DFT results

r2SCAN+U predicts that cubic Y3Fe2Ga3O12 (yttrium iron gallium oxide) [Ia-3d, cubic] has a theoretical density of 5.51 g cm⁻³ and a ΔE vs. competing phases of -5 meV/atom.
G₀W₀@r2SCAN, with the vacuum from r2SCAN gives the (010) facet of monoclinic SnNbO4 (tin niobium oxide) [Cm, monoclinic] (against: water) a G0W0 ionization potential of 6.78 eV and an electron affinity from one-shot GW of 4.39 eV.
DFT (r2SCAN) gives orthorhombic HfZrGe4 (hafnium zirconium germanide) [Amm2, orthorhombic] an incompressibility of 119 GPa.
DFT (r2SCAN) gives orthorhombic LiLaAl intermetallic [Pnma, orthorhombic] an average volume per atom of 24.2 Å³/atom.
the study of adsorption in HSE06+D4 (starting from r2SCAN's structures) predicts that the (0001) facet of rhombohedral Bi2Sn3Te6 (bismuth tin telluride) [R-3m, rhombohedral] has a HSE06+D4 adsorption energy of oxygen of 2.11 eV, a HSE06+D4 adsorption energy of sulfur of 0.77 eV and a HSE06-D4 adsorption energy of O relative to that of S of 1.339 eV.
DFT (r2SCAN) predicts that the (20-21) surface of Zr2SbP [P63/mmc] has an E_surf of 1.38 J/m².
DFT (r2SCAN) gives tetragonal WSn7Zn8Cu16S32 [I-4, tetragonal] an incompressibility of 78 GPa.
DFT (r2SCAN) predicts that orthorhombic MnFe2 intermetallic [Cmcm, orthorhombic] has a lowest E_f (antisite pair) of 0.12 eV.
a fit to the RPA's screening (on r2SCAN's bands) gives wurtz-stannite HgCu2SiS4 a range-separation parameter of 1.29 Å⁻¹.
DFT (r2SCAN) gives a neutral W vacancy in CsNdW2O8 [C2/c] (W-rich) a formation energy of 13.35 eV.
DFT (r2SCAN) predicts that Sm6MoO12 [R-3] has a G of 66 GPa and an elastic modulus of 172 GPa.
r2SCAN+rVV10 gives orthorhombic La4Sb3O4 [Amm2, orthorhombic] a theoretical density of 6.39 g cm⁻³, a ΔE vs. competing phases of 4 meV/atom, a cohesive energy of 6.06 eV/atom and an electronic density of states at the Fermi level N(EF) of 0.13 per eV per atom.